| Compound | Space group | System | Theory | Remark | Result |
|---|---|---|---|---|---|
| HfZr$_{3}$Se$_{4}$Te$_{3}$S | - | ultrathin sheet | GGA-PBEsol | - | average distance from each atom to its closest neighbor 2.666 Å; out-of-plane distance between the outermost atoms 3.444 Å; cell parameter a 7.541 Å; unit-cell edge length b 13.05 Å; mean bond length at the Hf site for 6-fold coordination 2.704 Å; mean bond length at the Zr site for 6-fold coordination 2.743 Å |
| Co$_{3}$Au | Pm$\bar{3}$m | (111) surface, slab thickness = 6.3 Å | GGA-PBEsol | - | average distance from each atom to its closest neighbor 2.443 Å; vertical distance between the film's topmost and bottommost nuclei 4.385 Å; minimum distance between any two atoms 2.367 Å |
| GeSi5C2 | R3m | (11-20) surface, 4.9 Å film | GGA-PBEsol | - | average distance from each atom to its closest neighbor 2.056 Å; vertical distance between the film's topmost and bottommost nuclei 4.500 Å; minimum distance between any two atoms 1.801 Å |
| β-InGaO$_{3}$ | - | (100) surface, slab thickness = 6.3 Å | GGA-PBEsol | - | average distance from each atom to its closest neighbor 1.914 Å; vertical distance between the film's topmost and bottommost nuclei 4.288 Å; minimum distance between any two atoms 1.852 Å |
| Hf$_{3}$CN$_{2}$ | P$\bar{3}$m1 | (10$\bar{1}$0) surface, slab thickness = 5.5 Å | DFT-LDA | - | average distance from each atom to its closest neighbor 2.051 Å; vertical distance between the film's topmost and bottommost nuclei 4.172 Å; minimum distance between any two atoms 2.003 Å |
| La$_{3}$ScGe$_{3}$ | P$\bar{6}$m2 | (11$\bar{2}$0) surface, slab thickness = 9.4 Å | GGA-PBE | - | average distance from each atom to its closest neighbor 2.864 Å; vertical distance between the film's topmost and bottommost nuclei 7.241 Å; minimum distance between any two atoms 2.604 Å |
| β-GaCo | - | (110) surface, slab thickness = 12.2 Å | GGA-PBE | - | average distance from each atom to its closest neighbor 2.457 Å; vertical distance between the film's topmost and bottommost nuclei 10.59 Å; minimum distance between any two atoms 2.406 Å |
| FePd | R-3m | (11-20) surface, 5.3 Å film | GGA-PBEsol | - | average distance from each atom to its closest neighbor 2.487 Å; vertical distance between the film's topmost and bottommost nuclei 4.027 Å; minimum distance between any two atoms 2.408 Å |
| MgZn$_{4}$O$_{5}$ | C2/m | (100) surface, slab thickness = 8.7 Å | r²SCAN | - | average distance from each atom to its closest neighbor 1.976 Å; vertical distance between the film's topmost and bottommost nuclei 7.659 Å; minimum distance between any two atoms 1.852 Å |
| PtNiGe | Pmmn | (100) surface, slab thickness = 5.6 Å | GGA-PBEsol | - | average distance from each atom to its closest neighbor 2.346 Å; vertical distance between the film's topmost and bottommost nuclei 4.381 Å; minimum distance between any two atoms 2.267 Å |
| SrZrO3 | Pnma | (100) surface, 8.7 Å film | r²SCAN | - | average distance from each atom to its closest neighbor 2.121 Å; vertical distance between the film's topmost and bottommost nuclei 7.667 Å; minimum distance between any two atoms 1.925 Å |
| AlNi | - | (110) film, about 10 Å thick, with W for the outermost Al | GGA-PBE | - | average distance from each atom to its closest neighbor 2.481 Å; out-of-plane distance between the outermost atoms 8.579 Å; first-neighbor distance from a substitutional site to the film's host atoms 2.523 Å |
| IrCu | P4/mmm | (110) surface, slab thickness = 15.0 Å | GGA-PBEsol | - | average distance from each atom to its closest neighbor 2.600 Å; vertical distance between the film's topmost and bottommost nuclei 13.13 Å; minimum distance between any two atoms 2.569 Å |
| magnesia | - | thin (001)-oriented layer, t ≈ 10 Å, outermost Mg atoms replaced with Cu | GGA-PBEsol | - | average distance from each atom to its closest neighbor 2.106 Å; out-of-plane distance between the outermost atoms 8.568 Å; first-neighbor distance from a substitutional site to the film's host atoms 2.109 Å |
| nickel diphosphide | - | thin (001)-oriented layer, t ≈ 14 Å, outermost P atoms replaced with Se | GGA-PBEsol | - | average distance from each atom to its closest neighbor 2.214 Å; out-of-plane distance between the outermost atoms 12.45 Å; first-neighbor distance from a substitutional site to the film's host atoms 2.304 Å |
| PtCoOSe | R3m | (11$\bar{2}$0) surface, slab thickness = 7.7 Å | GGA-PBEsol | - | average distance from each atom to its closest neighbor 2.006 Å; vertical distance between the film's topmost and bottommost nuclei 6.734 Å; minimum distance between any two atoms 1.819 Å |
| BaAg$_{2}$SnS$_{4}$ | I222 | (001) surface, slab thickness = 12.5 Å | GGA-PBE | - | average distance from each atom to its closest neighbor 2.543 Å; vertical distance between the film's topmost and bottommost nuclei 11.12 Å; minimum distance between any two atoms 2.389 Å |
| wurtzite mercuric telluride | - | (10$\bar{1}$0) surface, slab thickness = 8.0 Å | GGA-PBEsol | - | average distance from each atom to its closest neighbor 2.752 Å; vertical distance between the film's topmost and bottommost nuclei 5.786 Å; minimum distance between any two atoms 2.712 Å |
| β-sodium metaaluminate | - | (010) surface, slab thickness = 3.5 Å | GGA-PBE | - | average distance from each atom to its closest neighbor 1.843 Å; vertical distance between the film's topmost and bottommost nuclei 2.142 Å; minimum distance between any two atoms 1.680 Å |
| WMoS4 | - | sheet | GGA-PBE | - | average distance from each atom to its closest neighbor 2.423 Å; out-of-plane distance between the outermost atoms 3.474 Å; cell parameter a 3.194 Å; unit-cell edge length b 5.723 Å; mean bond length at the S site for 3-fold coordination 2.448 Å |
| MgMn$_{2}$Ir | Ama2 | (100) surface, slab thickness = 4.5 Å | GGA-PBE | not the ground state | average distance from each atom to its closest neighbor 2.590 Å; vertical distance between the film's topmost and bottommost nuclei 2.750 Å; minimum distance between any two atoms 2.538 Å |
| MnZn$_{4}$Se$_{5}$ | R3m | (11$\bar{2}$0) surface, slab thickness = 8.2 Å | r²SCAN | - | average distance from each atom to its closest neighbor 2.411 Å; vertical distance between the film's topmost and bottommost nuclei 6.643 Å; minimum distance between any two atoms 2.382 Å |
| NiSbS | P213 | (001) surface, 5.9 Å film | GGA-PBEsol | - | average distance from each atom to its closest neighbor 2.318 Å; vertical distance between the film's topmost and bottommost nuclei 4.424 Å; minimum distance between any two atoms 2.194 Å |
| orthorhombic manganese phosphide | Pnma | (001) surface, slab thickness = 11.7 Å | GGA-PBE | - | average distance from each atom to its closest neighbor 2.277 Å; vertical distance between the film's topmost and bottommost nuclei 10.97 Å; minimum distance between any two atoms 2.257 Å |